Simulation summary

Calculations on the HfGeTe3(101) surface in Pnma with r2SCAN+D4 yield a surface formation energy of 0.16 J/m^2.

Calculations on NpPd3 in Pm-3m with Meep, on r2SCAN yield a wire-grid polarizer extinction ratio at 365 nm of 40.9 dB and a TM transmittance of the wire-grid polarizer at 365 nm of 64 %.

With r²SCAN, we obtain for Ba4MgSi2N6 in Fddd a bulk modulus K of 81 GPa.

With r2SCAN+U, we obtain for SrZnMn(PO4)2 in P-1 a bulk modulus K of 84 GPa.